| Formula | Space group | System | Theory | Remark | Result |
|---|---|---|---|---|---|
| reaction Ru(MeCp)2* → Ru(MeCp)* + (MeCp)* on Ru(0001) precovered with 1.3 (MeCp) per nm² | - | 1.59 nm² surface supercell | r²SCAN+rVV10//rev-vdW-DF2 | the same calculation in rev-vdW-DF2 missed its lab check on clean surfaces' barriers; the clean surface was searched harder than the layer; DFT didn't follow the whole path; the clean surface's value is doubtful | change in transition-state energy from the clean surface, with both energies relative to the gas 0.63 eV |
| trigonal Al3 Ni2 | P-3m1 | vacancy-mediated migration of Ge, substitutional on the Al site, paired with V_Al | DFT-r2SCAN | - | q_Bader(Ge) at the transition state -0.36 e; m_Ge at the TS 0 μ_B; relaxation volume ΔV_rel at the transition state -3.0 Å3; d_min(Ge-Ni) at the TS 2.40 angstrom; d_min(Ge-Al) at the TS 2.74 angstrom |
| Si(100)-(2×1) surface with every surface dimer terminated by one I per atom | - | etch step F(g) → F (on its neighbour Si), with none of the surface's bonds parted (the first reaction of F• near the Si-Si dimer bond of (*Si)2(*SiI)SiI), surface unit cell of 1.18 nm² | HSE06-D3(BJ)//r²SCAN+rVV10 | this method missed its lab check on barriers; a barrierless path may exist; a higher saddle may lie on the way; another bond may react more easily; includes the strain of a crowded layer; its electronic state is in doubt; semilocal DFT tends to lower or remove radicals' barriers; the etchant has already bound at the start; the path was followed in a higher electronic state; the saddle covers only part of the step; the saddle may be that of another motion | activation barrier in the reverse direction 0.47 eV |
| monoclinic Bi1 Sb1 Te3 | P2/m | substitutional Al on the Bi site, ordered structure, atoms exchanged with the bulk elements | rev-vdW-DF2 with HSE06 band edges | an unsure finite-size correction; not checked against measurements | energy of defect formation with the Fermi level at the gap centre -0.25 eV; favored charge state for the Fermi level at the gap center 0.00 e |
| glassy Y2Si2O7 | - | one Kr atom, at one cell's bottleneck, in a ring of 4 Y, 2 Si and 6 O atoms, centred 1.39 Å from the nearest atom of the undisturbed glass, closest contact Kr to O 2.71 Å | rev-vdW-DF2 on r²SCAN+rVV10 geometries | not checked against measurements; a learned potential made the glass; bonds of the glass change; a lower path may be missing | energy barrier for permeation from the gas phase to the highest saddle point on the most favourable path through the glass 4.74 eV; migration barrier from the lowest-energy site to the highest saddle point on the most favorable path through the glass 3.83 eV |
| cubic scandium sesquioxide | - | substitutional Al on the Sc site, -1 charge state, C1 symmetry, close to S6 | PBEsol at r²SCAN's lattice | - | ⟨d(Al–O)⟩ over 5 O neighbors of the defect Al 1.970 angstrom |
| amorphous In-Ga-Zn oxide (In:Ga:Zn = 3:2:1) | - | O atom (bonded to 3 In and 1 Ga; 2.86 Å from the defect) at an O vacancy holding two H (charge +2; as one H on metal and a hydroxyl; the missing O was bonded to 2 In and 1 Ga; nearest metals In at 2.0 Å, In at 2.1 Å, Ga at 2.8 Å, Ga at 3.0 Å and Ga at 3.4 Å) | DFT-r2SCAN | such values missed their lab check; a learned potential made the glass | ¹⁷O quadrupolar coupling constant C_Q 3.66 MHz; electric-field-gradient (EFG) asymmetry η 0.29 |
| magnesium and germanium co-doped GaN, rocksalt phase, at 25% and 25% of the cation sites, respectively | - | fully relaxed, single Ga24Mg12Ge12N48 SQS | DFT-r2SCAN | not checked against measurements | cell parameter a 4.232 angstrom |